DD-PBE0 predicts that substitutional Cl at the O site in a-InGaZnO with In:Ga:Zn = 10:1:1 (at an O site originally bonded to In at 2.01 Å, In at 2.12 Å, In at 2.14 Å, Fermi level at the conduction band minimum, against ½Cl2 and ½O2) (remark: a learned potential made the glass; not checked against measurements; one site in one model) has a charged-state formation energy (q = +1) of 1.50 eV and a charged-state formation energy (q = -1) of 2.51 eV.
r2SCAN+rVV10 predicts that H2O2 on Cl-terminated Si0.5Ge0.5(100)-(2×1), with one Cl per dimer atom (coverage 0.82 per nm², intact) (remark: not checked against measurements; one random arrangement of the alloy; at best metastable, as a reacted form is lower in r2SCAN+rVV10) has an E_ads (negative for stable adsorption) of -0.40 eV.
r²SCAN predicts that a Zn atom (bonded to 4 O; 3.82 Å from the defect) at interstitial H (charge -1; as H on metal; nearest metals Zn at 1.7 Å, Zn at 1.7 Å, Zn at 2.7 Å, In at 2.9 Å and Zn at 3.0 Å) in amorphous In-Ga-Zn-O (In:Ga:Zn = 1:1:2) (remark: not checked against measurements; a learned potential made the glass; usually not the lowest form at this charge; without the cell's charged background, about 0.2 eV higher per unit of positive charge; with the core hole its sign may differ) has a ΔEB(Zn 1s, initial state) with respect to the pristine-film Zn average of -0.34 eV and a ΔEB(Zn 1s, initial state) with respect to the same site in the defect-free cell of -0.02 eV.
r2SCAN+rVV10 predicts that a freestanding Hf0.5Zr0.5O2 membrane with (010) faces and 6 cation layers, derived from the antipolar orthorhombic Pbca polymorph (indexed on a 10.0 × 5.2 × 5.1 Å cell, Hf and Zr in alternate planes, at +3% biaxial strain, bare) (remark: not checked against measurements; it may have no barrier to the lower form; only metastable) has an average M–O_2c bond length at the lower-vacuum-level surface of 1.96 Å, a mean Bader partial charge of O with cation coordination number 2 at the lower-vacuum-level termination of -1.22 e, an average M–O_3c bond length at the lower-vacuum-level surface of 2.11 Å, a mean Bader partial charge of O with cation coordination number 3 at the lower-vacuum-level termination of -1.34 e, an average M–O_4c bond length at the lower-vacuum-level surface of 2.21 Å and a mean Bader partial charge of O with cation coordination number 4 at the lower-vacuum-level termination of -1.37 e.
rev-vdW-DF2 gives the reaction Al(CH3)3* → Al(CH3)2* + CH3* on Al-terminated θ-CuAl2(001) precovered with 4.1 CH3 per nm² (1.46 nm² cell) (remark: this method missed its lab check on clean surfaces' barriers; the surface itself rearranges; the saddle has no imaginary mode on a rigid slab) a forward activation barrier from the adsorbed reactant of 0.32 eV.
r²SCAN predicts that an O atom (bonded to 1 Ga and 2 Zn; 1.92 Å from the defect) at interstitial H (charge -1; as a hydroxyl; nearest metals Zn at 2.4 Å, Zn at 2.5 Å, Ga at 2.8 Å, Ga at 2.9 Å and Zn at 2.9 Å) in amorphous In-Ga-Zn-O (In:Ga:Zn = 1:3:6) (remark: such values missed their lab check; a learned potential made the glass; it may ionize in a larger cell; metals trap two of the electrons, and in HSE06 such forms are almost never as stable as charge +1) has a ¹⁷O quadrupolar coupling constant C_Q of 3.82 MHz and a quadrupole asymmetry parameter η of 0.80.
HISS predicts that interstitial H near the interface of SiO2 on the polar faces of 4H-SiC (model 3) (5.0 Å into the 4H-SiC from interface 1, the Si face, (0001), of 4H-SiC against SiO2, bonded to 1 C + 1 Si at charge +1, bonded to 4 Si at charge -1) (remark: one site in one model; its depth differs with its charge; the same calculation in HSE06 missed its lab check) has an effective correlation energy U for defect charge q = 0 of -1.52 eV.
ωB97M-V//ωB97X-D3(BJ) gives gaseous TaCl4(SMe) (name: tetrachloro(methanethiolato)tantalum) an E(cation, optimized) − E(cation, neutral geometry) of -0.95 eV and an energy change on structural relaxation of the anion after vertical electron attachment of -0.29 eV.